Formula & Symmetry & Theory & Result & experiment \\
\hline
Cs$_{2}$Pd(SO$_{4}$)$_{2}$ & No. 2 & HSE06 hybrid DFT & calculated lowest direct bandgap 3.82 eV; calculated band gap with SOC 3.78 eV & - \\
Zn2HfF8 & C2/m & r2SCAN meta-GGA & elastic constant C$_{46}$ 2.2 GPa & - \\
TiFeGe2 & Pbam & r2SCAN meta-GGA & D(E$_{F}$) 0.50 per eV per atom & - \\
orthoferrite EuFeO$_{3}$ & - & r2SCAN+U & magnetization 1.20 T & saturation magnetisation = 0.00829 T (orthorhombically distorted perovskite) \\
TlTa(PO$_{4}$)$_{2}$ & No. 164 & r2SCAN meta-GGA & valence-band hole effective mass within the ab plane 7.7 mₑ; c-axis hole effective mass 2.7 mₑ & - \\
Fr$_{6}$Co$_{2}$O$_{5}$ & No. 8 & HSE06 hybrid DFT & maximum absolute site-projected moment within Co spheres 2.40 μ_B; maximum absolute site-projected moment within O spheres 0.15 μ_B & - \\
CaAg4Al4 & I4/m & r2SCAN meta-GGA & colour parameter L* 84; a* coordinate in CIELAB color space -1; yellowness (b*) 3; CIELAB chroma C* 3 & - \\
C$_{16}$H$_{24}$Cl$_{4}$CuN$_{2}$ & No. 5 & r2SCAN+rVV10 & Bader volume averaged over N sites 12.4 Å^3; Bader volume averaged over H sites 5.7 Å^3; Bader volume averaged over Cu sites 14.1 Å^3; Bader volume averaged over C sites 10.8 Å^3; Bader volume averaged over Cl sites 32.5 Å^3 & - \\